First-principles data

We ran r²SCAN+rVV10 on the reaction SiH4(g) → SiH3* + H* (dissociative adsorption) at the two atoms of one dimer (bare Ge and bare Ge) on clean (001) surface of germanium with 2×1 periodicity (surface cell area 2.56 nm²) and found that its Si-Ge internuclear distance across the new bond in the optimized product structure is 2.37 Å and its H-Ge internuclear distance across the new bond in the optimized product structure is 1.54 Å.
We ran r²SCAN+rVV10 on the reaction SiH3CH3(g) → SiH2CH3* + H* (dissociative adsorption; SiH2CH3 goes to the Ge atom and H to the Si atom) at the two atoms of one dimer (bare Si and bare Ge) on clean Si0.75Ge0.25(001)-2×1, strained to the lattice of Si (−1.0%) (2.36 nm² cell) (remark: one random arrangement of the alloy) and found that its Si-Ge internuclear distance across the new bond in the optimized product structure is 2.38 Å and its H-Si internuclear distance across the new bond in the optimized product structure is 1.49 Å.
We ran r²SCAN+rVV10 on the reaction SiH2(g) + Cl* → SiH2Cl* (insertion in a surface bond) at a surface Ge atom next to Ge on Cl-covered Si(001)-2×1 (2.36 nm² cell) and found that its Si-Ge internuclear distance across the new bond in the optimized product structure is 2.39 Å and its Si-Cl internuclear distance across the new bond in the optimized product structure is 2.04 Å.